First-principles data

Formula & Space group & Method & Compression modulus [GPa] \\
\hline
cubic Mg$_6$Sb$_2$PN & Fm$\bar{3}$m, No. 225 & DFT-r2SCAN & 69 \\
rhombohedral Sc$_2$SiTe & R$\bar{3}$m, No. 166 & DFT-r2SCAN & 72 \\
monoclinic Ca$_6$Se$_5$ & C2/m, No. 12 & r2SCAN+rVV10 & 46 \\
triclinic SrCaLaSbO$_6$ & P$\bar{1}$, No. 2 & DFT-r2SCAN & 131 \\